DFT results

Within DFT (r2SCAN), Sc5As4Te (R-3m, no. 166) (remark: the crystal is unstable) is found to have an energy liberated on incorporation of H2 of 0.58 eV per molecule.
The (11-20) surface of ZnAlSbTe (P3m1) was studied in r2SCAN+rVV10, where its surface energy equals 0.61 J/m^2.
Within DFT (r2SCAN), the (101) surface of L10 CuAu (P4/mmm) is found to have a surface energy of 1.12 J/m^2.
Within r2SCAN+rVV10, a (11-1)-oriented surface of monoclinic K2TeBr6 (P21/c, no. 14) is found to have a surface energy of 0.22 J/m^2.
Within DFT (r2SCAN), CeCs2Cl6 (Fm-3m, no. 225) is found to have an elastic shear modulus of 5 GPa and a modulus of elasticity of 14 GPa.
Within r2SCAN+rVV10, PmTl3S3 (P21/m, no. 11) is found to have a density ρ of 6.85 g cm⁻³ and an energy above the lowest-energy combination of other phases of -1 meV/atom.
As2TeSe2 (C2/m, no. 12) was studied in the RPA on formation and cohesion (on r2SCAN's orbitals) (remark: from grey As), where its formation energy E_f at the RPA level equals -0.08 eV/atom.
Within DFT (r2SCAN), BiLa3O6 (P21/m, no. 11) is found to have a calculated electronic band gap of 3.20 eV.